Crystal  Space group  System  Method  Remark  Surface energy σ [J/m2]
Ru3Ta(211) surface  Pm-3m, #221  -  r²SCAN  -  2.91
Si2(CN2)N2  Pba2  (011) surface  r2SCAN+rVV10  may be polar  1.95
Pt5Mn(151) surface  Cmmm, #65  -  r²SCAN  -  2.01
LiClO4(100) surface  Cmcm, #63  -  r2SCAN+rVV10  -  0.36
tetragonal tungsten bronze Nb5Ba3O15(111) surface  -  -  r²SCAN  -  1.06
In5Te6  C2/m  (130) surface  r2SCAN+rVV10  -  0.45
Bi3In5(112) surface  I4/mcm, #140  -  LDA  -  0.50
Zn2CdMg2Se5(110) surface  Cmc21, #36  -  r2SCAN+rVV10  -  0.50
Cu5Si(11-21) surface  P-62m, #189  -  r²SCAN  -  1.48
B6As(02-21) surface  R-3m, #166  -  r²SCAN  may be polar  2.73
Sn3Se3S(10-1) surface  P21/m, #11  -  r2SCAN+rVV10  -  0.30
D023 Al3Zr(116) surface  -  -  r²SCAN  -  1.66
Ni4ScAs2(201) surface  P42/mnm, #136  no spin  r²SCAN  -  1.57
Zr2Ce2O7(110) surface  Fd-3m, #227  -  r²SCAN  may be polar  1.34
Fe2Mo Laves phase(11-20) surface  P63/mmc, #194  -  r²SCAN  -  2.69
Cs4P2Se9(001) surface  C2/c, #15  -  r²SCAN  -  0.16